Computed values

CdBe₂S₂Se (C222) | PET-OMat-S+D3(BJ) (machine-learned potential) | average volume per atom: 16.6 A^3/atom
Hf₂TaC₂N (I4mm) | r2SCAN | ρ × λ parallel to the c axis: 19.13 10⁻¹⁶ Ω m²
ordered Hg₀.₂₅Zn₀.₇₅S (P-43m) | DD-r²SCANH | calculated smallest direct gap: 2.612 eV
Hf₄AuSnN₂ (P-6m2) | r2SCAN | basal-plane resistivity due to electron-phonon scattering at room temperature: 33.36 uOhm cm | phonon contribution to the c-axis resistivity at room temperature: 275.7 uOhm cm | EPC constant λ: 0.616 | electron mean free path at room temperature: 5.121 nm
ZrS₂ (P6₃mc), uniaxial [0001] strain of +2.4% | rev-vdW-DF2 | calculated energy band gap: 1.00 eV [experiment: unstrained ZrS2 (P-3m1): band gap 1.82 eV]
Ca2CN2I2 (C2/m) | PBEsol | softest optical mode frequency at q = 0 (negative if unstable): 50.76 cm-1 | κl,avg (300 K): 2.574 W/m-K | κl,avg (300 K, no isotope scattering): 2.576 W/m-K | average electronic part of the relative permittivity: 3.710 | static refractive index n(0) averaged over directions: 1.926
Ir₄Ni (R-3m), biaxially strained by -2% in the (0001) plane | HSE06 | calculated energy band gap: 0.00 eV
Ti2NbPd (Cmmm) | HSE06 | calculated energy band gap: 0.00 eV
Y₂RhSi₂ (P4/mbm) | PBEsol | formation energy per atom: -0.99 eV/atom
AlLa₂ (P4/mmm) | MACE-MPA-0 (machine-learned potential) | formation energy per atom: -0.23 eV/atom
Pt₅Ag (P4/mmm) | EAM (force field) | average volume per atom: 15.2 A^3/atom
ordered MgSe₀.₅Te₀.₅ (P4/mmm) | TASK | calculated smallest direct gap: 2.896 eV
ordered Hf₀.₅Ti₀.₅O₂ (I4₁/amd), lattice fixed to that of HfSiO₄ | PBEsol+DMFT | long-time d-shell moment in the paramagnet (maximum over sites): 0.000 Bohr magnetons | largest instantaneous d-electron local moment: 1.251 Bohr magnetons
W₃Nb (Ama2) | r2SCAN | EPC constant λ: 0.652 | electron mean free path at room temperature: 3.900 nm
YAlO₂S (P4mm) | BLYP | C33: 175.2 GPa | C44: 47.20 GPa | νH: 0.253 | longitudinal sound velocity vl (polycrystalline): 7.104 km/s | S-wave velocity of the polycrystalline material: 4.086 km/s | ΘD (elastic): 543.6 K
ZnSiN₂ (R-3m) | PET-OMat-S+D3(BJ) (machine-learned potential) | average volume per atom: 8.6 A^3/atom